Simulation summary

CdZn3S2Te2 (space group Pm), neutral Cd interstitial, 32-atom cell; DFT-HSE06; calculated widest gap near the Fermi level: 1.203 eV; calculated gap between filled and empty levels: 1.203 eV
tetragonal tantalum niobium carbide TaNbC2 (space group P4/nmm, No. 129), (100) surface, film 7.9 angstroms in thickness; DFT-HSE06 (remark: doubtful: it includes the strain energy of another functional's geometry); surface energy: 3.48 J/m²
hexagonal intermetallic Mg2Ga (space group P-62m, No. 189); DFT (LDA); density of states within about 0.2 eV of the Fermi level: 0.332 states/eV per atom
monoclinic intermetallic Pd4Au2Cu5 (space group C2/m, No. 12), (001) surface, film 11.6 angstroms in thickness; DFT-PBEsol; density of states within about 0.2 eV of the Fermi level: 0.394 states/eV per atom
tetragonal La2Sc2Sb2P (space group I4/mmm, No. 139), (100) surface, film 12.0 angstroms in thickness; DFT-r2SCAN; density of states within about 0.2 eV of the Fermi level: 1.004 states/eV per atom
orthorhombic barium mercury phosphide Ba2HgP2 (space group Cmc21, No. 36); DFT-r2SCAN; mean electron effective mass: 0.22 electron masses
orthorhombic intermetallic BaSrPt2Pb6 (space group Amm2, No. 38); DFT-PBEsol; calculated band gap: 0.00 eV
MgRh2PdB (space group P4/mmm), neutral Rh-on-Mg antisite, 30-atom cell; DFT-r2SCAN; mean outward shift of the defect site's first shell of neighbours: -0.073 Å; largest shift of a host atom: 0.259 Å